First-principles data

[PBEsol+D3] gallium monophosphide, (110) surface, t_film = 5.8 Å: conduction band minimum below the vacuum level = 5.1 eV; vs measured: electron affinity = 3.45 eV (single crystal, (110) face, cleaved surface, approximate preliminary value, photoemission)